Calculated properties

With r2SCAN, we obtain for In at the coincidence interface of Cu(111) with N-terminated wurtzite AlN(000-1) (most stable site, one solute atom per 0.72 nm², matched at 13:9 surface cells, rotated by 13.9°, AlN strained by -2.2% and -2.2%) (remark: an idealized interface, with no sites tried inside the AlN) a nearest N neighbor distance of the In solute of 2.07 angstrom, a nearest Cu neighbor distance of the In solute of 2.48 angstrom, a QTAIM charge of the In solute of 0.82 e, a local magnetic moment of the In solute from Hirshfeld analysis of 0.00 μB and a Voronoi atomic volume of segregated In of 15.8 Å3.